DFT results

| crystal | space group | functional | shear modulus [GPa] | Young's modulus [GPa] |
|---|---|---|---|---|
| famatinite Cu3SbS4 | I-42m | DFT (r2SCAN) | 30 | 80 |
| Zr2AuZn16 | R3m | DFT (r2SCAN) | 66 | 166 |
| Na3GeTe3 | P21/c | r2SCAN+rVV10 | 10 | 26 |
| Ni2GaO2(BO3) | Pbam | r2SCAN+U | 86 | 224 |